Within a mean-field microkinetic model on rev-vdW-DF2 (worse than guessing on published processes), thermal atomic layer deposition of nickel on Ni(111) from Ni(dmap)2 and N2H4, dosed in that order (doses: 10 Pa for 2 s then 100 Pa for 10 s, with 5 s purges, dmap: 1-dimethylamino-2-propoxide) (remark: this model missed its lab check; may miss an oxide, with no Hubbard U; the model has no sink for the precursor's carbon, so any that stays limits growth; saturation is unsure, as dense layers rebuild the surface; no growth of Ni, with solid C favoured; that may be false, as this functional puts deposition too far uphill) is found to have a net Ni loading per cycle at T = 100 °C of 0.0075 atoms/nm².
Within a mean-field microkinetic model on optB88-vdW//rev-vdW-DF2 (worse than guessing on published processes), thermal atomic layer deposition of NiSi on the mixed Ni/Si-terminated (010) surface of NiSi, indexed with b < a < c, using alternating Ni(Me-amd)2 and Si3H8 pulses, Ni(Me-amd)2 first (doses: 10 Pa for 2 s then 100 Pa for 10 s, with 5 s purges, Me-amd: N,N'-dimethylacetamidinate) (remark: this model missed its lab check; growth from the precursor alone may be false; the precursor already loosens a ligand as it lands; the model has no sink for the precursor's carbon, so any that stays limits growth; saturation is unsure, as dense layers rebuild the surface; unlimited, CVD-like growth from an endless supply of gas, off the film's composition, with solid C favoured) is found to have a net Ni loading per cycle at T = 300 °C of 29 atoms/nm² and a net Si loading per cycle at T = 300 °C of 58 atoms/nm².